Task: estimate the PET-OMat-S (machine-learned potential) result for In2Al4N3P3 (space group P3m1).
Answer: elastic constant C44 34.47 GPa, Poisson's ratio (Hill average) 0.313, Vickers hardness (empirical estimate) 6.179 GPa, longitudinal speed of sound in a polycrystal 6.267 km/s, transverse speed of sound in a polycrystal 3.270 km/s and elastic Debye temperature 422.9 K

Q: What does PET-OMat-S+D3(BJ) (machine-learned potential) give for Al2 Cd2 Se1 Te4 (space group P-3m1, no. 164)?
A: The elastic constant C44 is 9.23 GPa and the Poisson's ratio (Hill average) is 0.341.

Q: What does EAM (force field) give for Co2 Cu2 Ti1 (space group R-3m, no. 166)?
A: The elastic constant C44 is 38.34 GPa, the Poisson's ratio (Hill average) is 0.365, the longitudinal speed of sound in a polycrystal is 4.882 km/s, the transverse speed of sound in a polycrystal is 2.251 km/s and the elastic Debye temperature is 322.0 K.

Task: estimate the PET-OMat-S (machine-learned potential) result for Sr2PdAl (space group R3m).
Answer: elastic constant C44 8.08 GPa, Poisson's ratio (Hill average) 0.381, longitudinal speed of sound in a polycrystal 3.674 km/s, transverse speed of sound in a polycrystal 1.612 km/s and elastic Debye temperature 166.0 K

Task: estimate the r2SCAN result for AgTlTe2 (space group I-42d).
Answer: elastic constant C44 17.88 GPa, Poisson's ratio (Hill average) 0.352, longitudinal speed of sound in a polycrystal 2.856 km/s, transverse speed of sound in a polycrystal 1.363 km/s and elastic Debye temperature 139.2 K

Task: estimate the PBEsol result for Cd5S4Se (space group I4/m).
Answer: elastic constant C44 32.80 GPa, Poisson's ratio (Hill average) 0.301, longitudinal speed of sound in a polycrystal 4.554 km/s, transverse speed of sound in a polycrystal 2.430 km/s and elastic Debye temperature 296.2 K

Q: What does MACE-MPA-0 (machine-learned potential) give for Co2 Cu1 Zr3 (space group P4/mmm, no. 123)?
A: The elastic constant C44 is 23.11 GPa, the Poisson's ratio (Hill average) is 0.394, the longitudinal speed of sound in a polycrystal is 4.545 km/s, the transverse speed of sound in a polycrystal is 1.902 km/s and the elastic Debye temperature is 250.6 K.

Task: estimate the PET-MAD-S 1.6 (machine-learned potential) result for Li1 Nb1 Te2 (space group P6_3/mmc, no. 194).
Answer: elastic constant C44 33.54 GPa, Poisson's ratio (Hill average) 0.222, longitudinal speed of sound in a polycrystal 3.907 km/s, transverse speed of sound in a polycrystal 2.337 km/s and elastic Debye temperature 271.1 K